When LiLa2O3H in Immm (+3% shear strain between [100] and [010]) is calculated with HSE06 hybrid DFT, the calculated Eg is 3.17 eV.
When Ni5CuAl4 in P4/mmm is calculated with MACE-MPA-0 (machine-learned potential), the volume per atom is 11.9 Å³/atom.
When PtMoO₄ in Pnc2 is calculated with r2SCAN meta-GGA, the volume per atom is 11.7 Å³/atom.
We ran DFT (PBEsol) on Al3GaP4S12Se4 in P1 (+1% biaxial strain in the (001) plane) and found that its me* is 0.75 m_0.
When Nb₅Ir in Cmmm (at 4 GPa) is calculated with SCAN, the calculated Eg is 0.00 eV.
We ran MS2 on InB₄NP₄ in R3m (remark: doubtful: it includes the strain energy of another functional's geometry) and found that its E_f is -0.16 eV atom⁻¹.
We ran DFT (PBEsol) on chromium(III) selenide in P3̄1c and found that its net magnetic moment μ is 1.20 μ_B/atom.
We ran HSE06+D3(BJ) on C₉H₅N in P1̄ (at 1 GPa) (remark: doubtful) and found that its me* is 2.20 m_0.
When 4Hb-tantalum disulfide (+1.5% biaxial strain in the (0001) plane, other dimensions held) is calculated with HSE06+D3(BJ), the near-Fermi-level density of states (DOS, window half-width ≈ 0.4 eV) is 0.433 states/eV per atom.
When Ag₅Se₂Cl in C2/m is calculated with DFT (PBEsol) (remark: doubtful: it relaxed to a cell whose proportions differ from the given one's by over 8%; without LO-TO splitting), the highest optical phonon frequency at Γ is 222 cm-1.
When Ru₂CuNiAl₄ in P4mm is calculated with r2SCAN meta-GGA, the near-Fermi-level density of states (DOS, window half-width ≈ 0.2 eV) is 0.427 states/eV per atom, the Voigt–Reuss–Hill shear modulus is 90.26 GPa, the Hill-averaged Young's modulus is 232.2 GPa, the C11 is 268.1 GPa, the C12 is 121.5 GPa and the C13 is 148.5 GPa.
When TlInSe in C2/m (+1.5% biaxial strain in the (001) plane) is calculated with PET-OMAD-S (machine-learned potential), the volume per atom is 29.0 Å³/atom.